DFT-PBE run on Co3MnO6 in R3 finished: ΔHf = -1.17 eV/atom